DFT results

compound  system  method  remark  result
outward hopping of F atoms at the Al-terminated (001) facet of θ-CuAl2  areal density 1.4 F atoms/nm², from the strongest binding site no more than 2.15 Å below the surface to the strongest one on it  r²SCAN+rVV10 + harmonic transition-state theory on rescaled rev-vdW-DF2 geometries and vibrations  not checked against measurements  log₁₀ rate constant (s⁻¹) at 200 °C 3.9; log₁₀ rate constant (s⁻¹) at 300 °C 5.5; log₁₀ rate constant (s⁻¹) at 400 °C 6.7
P diffusion toward the bulk at the Pd(111) surface  P areal density 1.7 nm⁻², from the energetically preferred site in the top 2.15 Å to that 2.15–4.3 Å below the surface  RPBE + harmonic transition-state theory on rescaled rev-vdW-DF2 geometries and vibrations  not checked against measurements  log₁₀ rate constant (s⁻¹) at 200 °C -17.9; log₁₀ rate constant (s⁻¹) at 300 °C -12.5; log₁₀ rate constant (s⁻¹) at 400 °C -8.8
H diffusion toward the bulk at the W(100) surface  1.2 H atoms per nm², from the lowest-energy adsorption site to the lowest-energy subsurface site at depth ≤ 2.15 Å, without tunneling  rev-vdW-DF2 + harmonic transition-state theory  this method missed its lab check  log₁₀ rate constant (s⁻¹) at 200 °C -5.3; log₁₀ rate constant (s⁻¹) at 300 °C -2.0; log₁₀ rate constant (s⁻¹) at 400 °C 0.2
N penetration into C49-TiSi2 through its Si-terminated (021) surface  axes a < c < b, the most weakly bound atom of an adsorbed layer of 4.9 N atoms/nm² (4 per cell), with the others left on the surface, from its most stable site up to 2.37 Å deep to that 2.37 to 4.73 Å deep  r²SCAN+rVV10 + harmonic transition-state theory on rescaled rev-vdW-DF2 geometries and vibrations  not checked against measurements; the real surface would probably be partly covered by its own adatoms  log₁₀ rate constant (s⁻¹) at 200 °C -17.5; log₁₀ rate constant (s⁻¹) at 300 °C -12.2; log₁₀ rate constant (s⁻¹) at 400 °C -8.5
outward diffusion of N at the Pt(111) surface  the most weakly bound atom of an adsorbed layer of 10.6 N atoms/nm² (5 per cell), with the others left on the surface, from its most stable site up to 2.15 Å deep to that on the surface  rev-vdW-DF2 + harmonic transition-state theory  not checked against measurements  log₁₀ rate constant (s⁻¹) at 200 °C -1.4; log₁₀ rate constant (s⁻¹) at 300 °C 1.1; log₁₀ rate constant (s⁻¹) at 400 °C 2.9
inward diffusion of N at the Al-terminated NiAl(100) surface  the most weakly bound atom of an adsorbed layer of 4.5 N atoms/nm² (3 per cell), with the others left on the surface, from its most stable site on the surface to that up to 2.15 Å deep  BEEF-vdW + harmonic transition-state theory on rescaled rev-vdW-DF2 geometries and vibrations  not checked against measurements  log₁₀ rate constant (s⁻¹) at 200 °C -7.4; log₁₀ rate constant (s⁻¹) at 300 °C -3.9; log₁₀ rate constant (s⁻¹) at 400 °C -1.4
near-surface P diffusion into the Si-terminated IrSi(011) slab  b < a < c, P coverage 1.3 nm⁻², from the lowest-energy adsorption site to the lowest-energy site at depth ≤ 2.15 Å  r²SCAN+rVV10 + harmonic transition-state theory on rescaled rev-vdW-DF2 geometries and vibrations  not checked against measurements; a lower route may have been missed; the saddle leads to a state with a displaced host atom  log₁₀ rate constant (s⁻¹) at 200 °C -14.1; log₁₀ rate constant (s⁻¹) at 300 °C -9.5; log₁₀ rate constant (s⁻¹) at 400 °C -6.3
SiOCN (amorphous, 11 at% H, model formula Si40O40N18C10H14)  reaction Si-C + HCl → Si-Cl + H-C of one molecule with one Si-C bond, for a representative 2.02 Å bond between the Si under attack (bound to 2 O, 2 C) and the leaving-group C (bound to 4 Si, at 100°, 110° and 122° to the bond)  transition-state theory on r²SCAN+rVV10  not checked against measurements; the glass is a bond-switching model; other bonds change too; may be several orders of magnitude too high; the highest of 2 saddles; no tunnelling or back reaction  decadic logarithm of the rate coefficient in s⁻¹ for a molecule in the site neighbouring the bond at 25 °C -25.3; base-10 logarithm of the per-bond reaction rate in s⁻¹ under equilibrium with the gas phase (p = 1 bar, T = 25 °C) -26.1